First-principles data

compound & case & method & remark & result \\
\hline
gas-phase ligand exchange Ti(N(CH3)2)4 + Si2H6 → TiH(N(CH3)2)3 + CH3N(CH3)SiH2SiH3 & - & ωB97M-V//ωB97X-D3(BJ) & not checked against measurements; the saddle lies below the separated products & singlet TS enthalpy relative to isolated reactants (T = 298 K) 42.2 kJ mol⁻¹ \\
gas-phase reaction Rh(EtCp)(chd) → Rh(cyclo[CH2CHCHCHCHCH]) + cyclo[C(CH2CH3)CHCH2CHCH] & chd: 1,3-cyclohexadiene & rev-vdW-DF2//PBE0-D3(BJ) & the same calculation in ωB97M-V missed its lab check on main-group barriers; the saddle lies below the separated products; a bond opens before this saddle, over an unknown barrier & single-step activation enthalpy at 298 K 241.1 kJ mol⁻¹ \\